{"formula": "Ge(100)-(2×1):H (one H on each dimer atom) with 3.1 H per nm² replaced by F", "case": "1.28 nm² cell", "xc": "r²SCAN+rVV10", "average Bader charge, before surface modification, on surface Ge atoms that receive 1 added F [e]": 0.31, "mean Bader charge of surface Ge bonded to 1 added F, after modification [e]": 0.68, "mean interatomic distance, prior to modification, along the Ge–Ge back bonds that stay intact, for surface Ge binding 1 added F [Å]": 2.463, "average length of the unbroken Ge–Ge back bonds after surface modification, for surface Ge atoms with 1 added F attached [Å]": 2.467}
{"formula": "4H-SiC(000-1) with one H on each top C atom, after adsorbing 2.0 HF per nm²", "case": "0.98 nm² cell", "xc": "r²SCAN+rVV10", "remark": "a rebuilt layer, which a real surface needn't reach; on the hexagonally stacked one of this polytype's two terraces", "average Bader charge, before surface modification, on surface Si atoms that receive 1 added F [e]": 2.91, "mean Bader charge of surface Si bonded to 1 added F, after modification [e]": 3.01, "mean Si–C back-bond length before modification, for back bonds that stay intact, surface Si bonded to 1 of the added F [Å]": 1.873, "mean bond distance from surface Si carrying 1 added F to its back-bonded C neighbors, intact bonds, after modification [Å]": 1.882}